At the r²SCAN-L level, tetragonal Mg1 Se4 Tl2 (P$\bar{4}$2m, no. 111) shows an electron effective mass of 0.09 m0.